{"compound": "ZrSn4S10", "space_group": "No. 164", "system": "(0001) biaxial strain, ε = -0.8%", "method": "PET-OMat-S+D3(BJ) (machine-learned potential)", "strain energy per atom [meV atom⁻¹]": 1.498, "avg. in-plane stress (+ = tension) [GPa]": -1.373}
{"compound": "Ag3InGa2C3", "space_group": "No. 189", "method": "PET-MAD-S 1.6 (machine-learned potential)", "second-order elastic constant C44 [GPa]": 25.57, "Poisson's ratio (Voigt–Reuss–Hill average)": 0.299, "longitudinal sound velocity v_l (polycrystalline) [km/s]": 4.968, "shear sound speed (polycrystalline) [km/s]": 2.662, "Debye temperature from elastic wave velocities [K]": 350.4}
{"compound": "BaPbZr2O6", "space_group": "No. 8", "method": "GW (G0W0 from PBE)", "computed E_g [eV]": 4.52}
{"compound": "Ge2SiC", "space_group": "No. 156", "system": "pressure: 16 GPa", "method": "DFT (PBE)", "average volume per atom [Å3/atom]": 15.7}
{"compound": "AuAl5S8", "space_group": "No. 216", "method": "DFT (PBE)", "electron band mass [m_0]": 0.21}
{"compound": "K2ZnSiH8", "space_group": "No. 156", "method": "PBE+D3(BJ)", "ΔH_f [eV per atom]": -0.01}
{"compound": "RuCuAl4", "space_group": "P21/m", "method": "DFT (PBEsol)", "d_min(Al–first shell) [Å]": 2.470, "longest Al–neighbour distance in the first coordination sphere [Å]": 3.104}
{"compound": "WTi3O8", "space_group": "Cmmm", "method": "DFT (PBEsol)", "ΔH_f [eV per atom]": -2.84}